Computed values

| Compound | Space group | Case | Method | Remark | Result |
|---|---|---|---|---|---|
| ZrSn2 | Fddd, orthorhombic | relaxed using the r2SCAN functional, a the shortest axis and c the longest | HSE06 + Boltzmann transport with a constant mean free path | not checked against measurements | transverse orbital magnetoresistance Δρ/ρ (averaged over three axes, with field times mean free path at 100 T nm) 1.0 %; transverse orbital magnetoresistance Δρ/ρ (averaged over three axes, with field times mean free path at 1000 T nm) 33 %; longitudinal orbital magnetoresistance Δρ/ρ (averaged over three axes, with field times mean free path at 100 T nm) 0.44 %; longitudinal orbital magnetoresistance Δρ/ρ (averaged over three axes, with field times mean free path at 1000 T nm) 13 % |
| theta-Al2O3 | C2/m | vacancy of Al, charge -1, spin 1, on the Al site with 4 O at a mean 1.77 Å, about C2h symmetry, nucleus: Al with 4 O at 1.73 to 1.80 Å, 3.2 Å from the atom with the most spin, mean of 2 alike | r2SCAN on HSE06 geometries | the isotropic part lacks core polarization | isotropic ²⁷Al hyperfine coupling a -0.27 MHz; axial ²⁷Al hyperfine coupling b (A∥ = a + 2b) 0.28 MHz |
| loss of a C atom from CNH* to the Ni(111) surface, leaving NH* + C* | - | - | harmonic transition-state theory on optB88-vdW//rev-vdW-DF2 | the same calculation in rev-vdW-DF2 missed its lab check on barriers | log10 of the forward rate constant in s⁻¹ (200 °C) -5.6; log10 of the forward rate constant in s⁻¹ (300 °C) -2.6; log10 of the forward rate constant in s⁻¹ (400 °C) -0.6; log10 of the backward rate constant in s⁻¹ (300 °C, per site at unit coverages) 0.9 |
| a shorted capacitor of polar (Pca21) HfO2 (001) between Nb(110) electrodes | - | 8 cation planes thick, bcc Nb strained to fit the film, abrupt single-domain model, polarization counted from cubic fluorite | r2SCAN+rVV10 | not checked against measurements | out-of-plane zero-field polarization of the structure in the film's middle (counted from cubic fluorite) 58.1 μC/cm²; electric displacement field in the film's middle 58.6 μC/cm²; out-of-plane strain in the film's middle (relative to the bulk at the same in-plane lattice) -0.3 %; mean out-of-plane polar cation-anion offset in the bulk 0.29 Å |
| hcp Ru(0001) with 4.0 O atoms per nm², deposited at random and annealed | - | mean of 2 samples, 101 Å² surface cell | r2SCAN + Boltzmann transport | this method missed its lab check; the samples are probably one ordered structure | diffuseness 1 - p of electron scattering (share of drift momentum lost, 0 if specular) 0.686; added resistivity times thickness per surface of a thick film 4.90 μΩ cm nm |
| 3C-SiC | F-43m | Ge on C's site, charge +2, 2 unpaired electrons | HSE | rough, as its electronic state depends on the k-points | on-site force constant of Ge (softest direction) 15.9 eV/Å²; on-site force constant of Ge (intermediate direction) 15.9 eV/Å²; on-site force constant of Ge (stiffest direction) 25.6 eV/Å² |
| quartz (SiO2) | P3221, trigonal | rhenium at the silicon position (ReSi), charge -1, spin 2, about C2 symmetry, nucleus: O with 1 Si at 1.58 Å and 1 Re at 1.97 Å, 1.97 Å from the atom with the most spin, mean of 2 alike | HSE | the ground state is unsure | isotropic ¹⁷O hyperfine coupling a -4.48 MHz; axial ¹⁷O hyperfine coupling b (A∥ = a + 2b) 2.52 MHz; quadrupole coupling eQVzz/h of ¹⁷O -3.83 MHz; field-gradient asymmetry η 0.58; net spin on the atom (in its Voronoi cell) 0.176 electrons; net s spin on the atom (in its PAW sphere) 0.002 electrons |
| Al7BN8 | Cm, monoclinic | ruthenium at the boron position (RuB), chemically ordered alloy, growth conditions giving the lowest formation energy, Δμ(Ru) = 0 eV, Δμ(B) = -1.72 eV with respect to elemental Ru and B | r2SCAN with HSE06 band edges | the host itself is unstable; the chemical potentials are unsure; not converged with the cell's size; an unsure finite-size correction; not checked against measurements | formation energy with Fermi level at valence band top (charge +3) -1.71 eV; formation energy with Fermi level at valence band top (charge -4) 20.10 eV |
| TiBr3/TiN(100) with mixed N/Ti termination | - | - | RPBE//rev-vdW-DF2 | the same calculation in rev-vdW-DF2 missed its lab check on binding energies | harmonic free energy of adsorption at 10 Pa (200 °C) -0.38 eV; harmonic free energy of adsorption at 10 Pa (300 °C) -0.10 eV; harmonic free energy of adsorption at 10 Pa (400 °C) 0.18 eV |
| pristine iridium (111) substrate | - | surface Ir atom (bonded to 9 Ir, and to Ta of the adsorbate; level with the adsorbate-free surface's top heavy atom) beside intact adsorbed TaCl5, surface concentration Γ = 0.98 nm⁻² | r2SCAN ΔSCF on r2SCAN+rVV10 geometries | its lab check passed, but had no case like this | core-level Ir 4f7/2 binding energy (from the Fermi level, calibrated to one measured line) 60.47 eV; core-level Ir 4f7/2 binding-energy shift (relative to the substrate's own line) -0.34 eV; initial-state part of the Ir 4f7/2 shift (relative to the substrate's own line) -0.53 eV; final-state (screening) part of the Ir 4f7/2 shift (relative to the substrate's own line) 0.19 eV |
| the reaction CH3CH(CH3)NC(CH3)N* → CH3C(CH3)NC(CH3)N* + H* on Cu(111) | - | - | r2SCAN+rVV10//rev-vdW-DF2 | not checked against measurements | reaction energy (each species adsorbed separately) 0.44 eV |
| GaSb | F-43m, cubic | 1/6[11-2](111) slip, glide-set slip | LDA on r2SCAN geometries | not checked against measurements | unstable stacking fault energy (relaxed only along the normal) 1111 mJ/m²; fault energy after the whole slip (relaxed only along the normal) 51.1 mJ/m² |